HSE06 gives Mg2B2O5 (space group P21/c) a computed bandgap energy of 7.2 eV.

HSE06+D3 gives InNHF (space group Pmn21) a computed bandgap energy of 2.4 eV.